{"formula": "NaTi4Co3O12", "sg": "Immm", "xc": "PBE+U", "computed k-mesh bandgap (can be wider than the actual bandgap, values under 0.1 eV given as 0) [eV]": 0.00}